## low-density amorphous structure of InGaZnO4 at 5.24 grams per cubic centimetre, Zn atom (bonded to 3 O; 2.33 Å from the defect) at interstitial H (charge -1; as a hydroxyl; nearest metals Zn at 2.3 Å, Zn at 2.6 Å, In at 2.9 Å, In at 3.0 Å and In at 3.3 Å)
LAK on r²SCAN geometries results
remark: such values missed their lab check; a learned potential made the glass; metals trap two of the electrons, and in HSE06 such forms are almost never as stable as charge +1
⁶⁷Zn quadrupole coupling C_Q (eQV_zz/h): 54.9 MHz

## amorphous In-Zn oxide (In:Zn = 1:3), Zn atom (bonded to 4 O; 2.81 Å from the defect) at an O vacancy (charge +2; the missing O was bonded to 3 In and 1 Zn; nearest metals In at 2.0 Å, In at 2.2 Å, In at 2.6 Å, Zn at 2.8 Å and Zn at 2.9 Å)
HSE06 on r²SCAN geometries results
remark: such values missed their lab check; a learned potential made the glass; includes a lasting rearrangement of the glass
⁶⁷Zn quadrupole coupling C_Q (eQV_zz/h): 13.2 MHz

## amorphous multicomponent oxide with In, Ga and Zn cations in a mole ratio of 1:3:6, Zn atom (bonded to 4 O; 1.97 Å from the defect) at an O vacancy (charge +2; the missing O was bonded to 2 Ga and 1 Zn; nearest metals Ga at 1.8 Å, Zn at 2.0 Å, Ga at 2.7 Å, Zn at 3.0 Å and Zn at 3.5 Å)
LAK on r²SCAN geometries results
remark: such values missed their lab check; a learned potential made the glass; includes a lasting rearrangement of the glass
⁶⁷Zn quadrupole coupling C_Q (eQV_zz/h): 37.7 MHz

## amorphous multicomponent oxide with In, Ga and Zn cations in a mole ratio of 5:1:6, Zn atom (bonded to 5 O; 3.18 Å from the defect) at interstitial H (charge -1; as H on metal; nearest metals In at 1.9 Å, Zn at 1.9 Å, Zn at 2.4 Å, In at 2.5 Å and Ga at 3.2 Å)
LAK on r²SCAN geometries results
remark: such values missed their lab check; a learned potential made the glass; usually not the lowest form at this charge
⁶⁷Zn quadrupole coupling C_Q (eQV_zz/h): -19.5 MHz